reaction Al(CH3CH(CH2)CH3)3(g) + Ti(N(CH3)2)3Cp(g) → TiAl(s) + 5 CH3C(CH2)CH3(g) + 3 HCN(g) + 7/2 H2(g)
functional: RPBE//rev-vdW-DF2
remark: this method missed its lab check, putting depositions too far uphill
ZPE-uncorrected reaction energy (electronic energies only): 5.70 eV
ΔG_rxn (200 °C, each gas at 1 bar): -2.27 eV
ΔG_rxn (300 °C, each gas at 1 bar): -3.69 eV
ΔG_rxn (400 °C, each gas at 1 bar): -5.11 eV

gas-phase dissociative electron attachment e⁻ + CuCl(vtms) → CuCl⁻ + SiMe3(vinyl), vtms: vinyltrimethylsilane
functional: r2SCAN-D4//ωB97X-D3(BJ)
remark: not checked against measurements
thermodynamic threshold energy at 0 K: 0.66 eV

rocksalt-structured MgO/BeO superlattice with (001) interfaces, P4/nmm symmetry, alternating blocks of 2 and 2 cation planes, mechanically free
functional: DD-PBE0 on r2SCAN+rVV10 geometries
remark: not checked against measurements; the rock-salt cell is probably only metastable; the structure is a saddle, not a minimum
calculated energy gap: 8.18 eV

Si(NH2)2(OH)-N(SiH3)2 + H3O⁺ acid hydrolysis reaction in water (Si–N cleavage, silicon nitride cluster model), explicit solvation by 3 further H2O, 1 mol dm⁻³ etchant, by an associative mechanism
functional: PBE0-D3(BJ)/SMD//B3LYP-D4
remark: this method missed its lab check; probably overstates the barrier, as another protonated group would leave first; ωB97M-V's Si-N barriers are far below those from measured etch rates
overall free-energy barrier ΔG‡ (25 °C, largest climb from the reactants or any earlier minimum): 68.5 kJ mol⁻¹
log10 of the pseudo-first-order Eyring rate constant per bond in s⁻¹ at 25 °C and 1 mol/L etchant: 0.8

monoclinic HfO2 (P21/c), interstitial As, in the lowest form on its migration path
functional: DFT-HSE06
remark: not checked against measurements
Ω_rel for q = +3 with EF at the valence-band maximum: 18.2 Å^3
relaxation volume (charge state +3, electron reservoir at the CBM): 18.4 Å^3

TiN(111), with a full layer of F in the places of the next N, reaction Ru(tmm)(CO)3 → Ru(tmm)(CO)2* + CO (Ru(tmm)(CO)3 = tricarbonyl(trimethylenemethane)ruthenium), 0.93 nm² cell
functional: optB88-vdW//r2SCAN+rVV10
remark: not checked against measurements
overall energy change of reaction from isolated reactants to isolated products: 1.21 eV

O vacancy in amorphous In–Ga–Zn–O with a cation ratio In:Ga:Zn of 3:1:1, N = 168 atoms, sample 8
functional: HSE06 (relaxed in HSE06)
remark: a learned potential made the glass; not checked against measurements; the RPA puts such levels lower in energy
Ec − E(+2/0), lowest-energy site for each charge state: -0.65 eV

Mo (Im-3m), free-standing 1.12 nm thick (110) film, 5 atomic layers, with 7.1 F atoms/nm² adsorbed in an ordered layer on the top face, 300 K, current along [1-1-1]
functional: PBEsol on rescaled r2SCAN geometries
remark: not checked against measurements
ballistic conductance per width G/W at -0.2 eV relative to the Fermi level: 15.8 G₀/nm
ballistic conductance per width G/W at -0.1 eV relative to the Fermi level: 16.1 G₀/nm
ballistic conductance per width G/W at +0.1 eV relative to the Fermi level: 15.6 G₀/nm
ballistic conductance per width G/W at +0.2 eV relative to the Fermi level: 16.7 G₀/nm

gas-phase electron-impact dissociative ionization e + GaF2(OH) → GaF(OH)⁺ + F + 2e
functional: ωB97M-V//ωB97X-D3(BJ)
remark: not checked against measurements
thermodynamic threshold energy at 0 K: 13.66 eV

gaseous SF2Cl⁺, cation of: chlorodifluorosulfur
functional: ωB97M-V//ωB97X-D3(BJ)
ground-state spin multiplicity (2S + 1): 1

pristine Si-terminated (110) surface of CrB-type ScSi, as-cut d12 = 0.60 Å, second layer (Si), 1x1 surface unit cell
functional: DFT-r2SCAN
remark: not checked against measurements
interband reflection probability of electrons: 0.04

Cu(C3H2O4)2(H2O)²⁻ (aq), square pyramidal, doublet, ligand bound by 4 carboxyl O; ligand, in any protonation state: malonate
functional: ωB97M-V/SMD//B3LYP-D4 with 12 explicit outer waters
total outer-water charge (IAO): -0.48 e

surface step CH3C(C)CHC(CH2)CH2* + O* → CH3C(C)CC(CH2)CH2* + OH* on the (10-15) face of ruthenium
functional: r2SCAN+rVV10//rev-vdW-DF2
remark: the same calculation in rev-vdW-DF2 missed its lab check
transition-state energy relative to the separately adsorbed reactants: 1.72 eV

zinc-blende GaP (No. 216), P(i), charge +1, Cs symmetry, local vibrational mode: the highest of 6 found about its light atoms
functional: DFT-r2SCAN
remark: further local modes may be missing
ω_harm: 482 cm^-1
harmonic frequency calculated in the 64-atom host supercell with one k-point: 485 cm^-1

amorphous phase of In-Ga-Zn-O with 4:2:3 cation stoichiometry, O atom (bonded to 2 In and 1 Ga; 2.87 Å from the defect) at interstitial H (charge +1; as a hydroxyl; nearest metals Zn at 2.3 Å, Zn at 2.4 Å, Zn at 2.8 Å, In at 2.9 Å and Zn at 2.9 Å)
functional: LAK on r2SCAN geometries
remark: such values missed their lab check; a learned potential made the glass
¹⁷O C_Q: 3.83 MHz

gaseous VF, name: vanadium monofluoride
functional: ωB97M-V without VV10//ωB97X-D3(BJ)
remark: not checked against measurements
isotropic static electronic polarizability: 10.4 Å^3

bare C54-TiSi2(001), reaction MoO2Cl2 → MoO2Cl* + Cl* at a full inhibitor layer of butanal (bound by butanal → C4H7O* + H*; 3.8 per nm²), less one molecule per cell,, 1.57 nm² cell
functional: r2SCAN+rVV10
remark: an unconfirmed saddle; the inhibitors move aside, over an unknown barrier; the slab has a lower form
reacting Mo···Cl separation at the transition state: 2.45 Å
reacting Mo···Si separation at the transition state: 2.57 Å
reacting Cl···Ti separation at the transition state: 3.32 Å

diamond cubic Si, S(Si)-B(Si) pair, charge +1, atom: Si with 1 S at 2.33 Å and 3 Si at 2.35 to 2.37 Å, 2.3 Å from the defect
functional: r2SCAN ΔSCF
remark: such values missed their lab check; one k-point can split like atoms by about 0.3 eV; the frozen core may make Si's shifts 10 to 20% too large
Si 2p XPS chemical shift relative to the defect-free host: 1.22 eV
initial-state component of the silicon 2p XPS chemical shift, referenced to the defect-free host: 1.22 eV
final-state term of the Si 2p CLS (referenced to the defect-free bulk): 0.00 eV

cubic diamond (C), Mo(C), defect conc. 1E20/cm³, zero charge, 2 unpaired e⁻
functional: r2SCAN + T-matrix and Boltzmann transport
remark: this method missed its lab check; leaves out scattering by the defect's spin or reorientation
average phonon-defect relaxation rate 1/τ at 4 THz, mass mismatch only: 3.3 ns⁻¹
average phonon-defect relaxation rate 1/τ at 6 THz, mass mismatch only: 40 ns⁻¹
average phonon-defect relaxation rate 1/τ at 8 THz, mass mismatch only: 610 ns⁻¹
average phonon-defect relaxation rate 1/τ at 12 THz, mass mismatch only: 140 ns⁻¹
average phonon-defect relaxation rate 1/τ at 16 THz, mass mismatch only: 65 ns⁻¹
average phonon-defect relaxation rate 1/τ at 24 THz, mass mismatch only: 76 ns⁻¹

pristine rutile GeO2(110), etch step *Ge + *OH + HF(g) → *Ge-F + H2O(g) (HF turning OH into H2O; once the site has reacted with 1 HF), A = 1.07 nm² per surface cell
functional: RPBE//r2SCAN+rVV10
remark: not checked against measurements; a better way to the gas may need less; sensitive to the slab's thickness
overall barrier including desorption (largest rise from any state to a later one): 1.23 eV

alpha-quartz SiO2 (P3221), N on O's site next to interstitial Na, charge 0
functional: DFT-r2SCAN
remark: such values missed their lab check
O 1s binding energy shift relative to defect-free bulk in the initial-state approximation (single atom 3.3 Å from the defect centre): -0.44 eV
initial-state O 1s core-level shift (CLS) in binding energy vs. pristine bulk, mean over 2 atoms 3.4 Å from the defect centre: 0.46 eV
O 1s binding energy shift relative to defect-free bulk in the initial-state approximation (single atom 3.8 Å from the defect centre): -0.50 eV

ligand substitution in water ([Cu(H2O)4]⁺ + C4H5NO4²⁻ ⇄ [Cu(C4H5NO4)(H2O)]⁻ + 3 H2O), ligand, in any protonation state: L-aspartate
functional: ωB97M-V/C-PCM//B3LYP-D4 with no outer waters
remark: the same calculation in ωB97M-V/SMD missed its lab check
binding constant expressed as log10 K at 25 °C: 14.5

V_O–S complex near the a-SiO2/a-InGaZnO4 interface, model 2, within non-crystalline InGaZnO4, 0.5 Å from interface no. 1
functional: DFT-HSE06
remark: one site in one model; shallow levels aren't counted; includes a wider rearrangement of the stack
equilibrium charge state for EF = E_VBM of a-InGaZnO4: 3 e
most stable charge state when EF lies at the CBM of a-InGaZnO4: 0.00 e

first transition state in the aqueous cleavage of the Si-N bond of Si(OSi(OH)3)(OH)2-NHSiH3 (a cluster model of nitride with silica on it) by F⁻, 3 further explicit waters, etchant at 1 mol/L, associative path; at this point: Si-F forms
functional: ωB97M-V/SMD//B3LYP-D4
Si–N(leaving group) Wiberg bond index: 0.76
charge of the central Si in Knizia's intrinsic atomic orbital scheme: 1.87 e
IAO atomic charge on the departing N atom: -1.19 e
bond order (Wiberg) of the nascent Si–F bond: 0.21

amorphous Ga2O3 (a-Ga2O3), Ga atom (bonded to 5 O; 2.84 Å from the defect) at interstitial H (charge +1; as a hydroxyl; nearest metals Ga at 2.3 Å, Ga at 2.3 Å, Ga at 2.8 Å, Ga at 2.8 Å and Ga at 3.2 Å)
functional: DFT-r2SCAN
remark: such values missed their lab check; a learned potential made the glass
⁷¹Ga quadrupolar coupling constant C_Q: -11.8 MHz
asymmetry parameter η of the electric field gradient tensor: 0.66

beta-Si3N4, Sn(Si), total magnetic moment 1 μB for q = -1 and 0 μB for q = -2
functional: DD-r2SCAN
remark: one charge is never the lowest (negative U); it has rearranged away from the named sites
trap level Et − Ev (2−/−): 3.99 eV
trap depth Ec − Et (2−/−): 2.96 eV

gas-phase dissociation SiF(OMe)⁺ → SiF + OCH3⁺ (rearranged)
functional: ωB97M-V//ωB97X-D3(BJ)
remark: not checked against measurements
energy of dissociation at 0 K: 2.61 eV

the reaction MoCl* → Mo* + Cl* on Si-terminated hexagonal MoSi2(10-11)
functional: rev-vdW-DF2
remark: this method puts whole depositions too far uphill
ΔE of reaction with adsorbates at infinite separation: 0.74 eV

wurtzite ZnO with Cd on 25% of the cation sites, stress-free, one quasi-random Zn36Cd12O48 cell
functional: HSE06 on r2SCAN+rVV10 geometries
remark: this method missed its lab check
calculated energy gap (counting any defect levels): 2.00 eV

GaAs (F-43m), intrinsic stacking fault on (111), under 2% tensile biaxial strain in the plane
functional: DFT-r2SCAN
dilatation normal to the fault plane: 0.044 Å
electron potential-energy step across the fault, towards the cation face: 0.010 eV

amorphous Ga-Zn oxide (Ga:Zn = 1:5), Zn atom (bonded to 4 O; 3.92 Å from the defect) at an O vacancy (charge +2; the missing O was bonded to 4 Zn; nearest metals Zn at 2.1 Å, Zn at 2.3 Å, Zn at 2.3 Å, Zn at 2.4 Å and Zn at 2.9 Å)
functional: LAK on r2SCAN geometries
remark: such values missed their lab check; a learned potential made the glass; the sign means little, as η is near 1
⁶⁷Zn quadrupolar coupling constant C_Q: 15.3 MHz

layer of H adatoms on the (111) surface of Ni, lateral cell area: 0.85 nm²
functional: RPBE//rev-vdW-DF2
remark: not checked against measurements
mean energy of formation per adsorbate from H2(g) at 1.2 per nm²: -0.38 eV
mean energy of formation per adsorbate from H2(g) at 4.7 per nm²: -0.40 eV
mean energy of formation per adsorbate from H2(g) at 7.1 per nm²: -0.41 eV
mean energy of formation per adsorbate from H2(g) at 9.4 per nm²: -0.40 eV
mean energy of formation per adsorbate from H2(g) at 11.8 per nm²: -0.39 eV
mean energy of formation per adsorbate from H2(g) at 14.2 per nm²: -0.38 eV